First-principles data

crystal  symmetry  theory  magnetization M [μB per atom]
CuC2N2S2  C2/m  PBEsol+SOC  0.14